We ran r2SCAN on Cu3MgCdIn3Si4S16 (space group Pc) and found that its formation enthalpy is -0.77 eV/atom.

When lime (CaO) is calculated with GW (G0W0@r2SCAN), the computed band gap E_g is 6.45 eV. When CaO (Fm-3m) is measured, the band gap is 6.9 eV (rocksalt).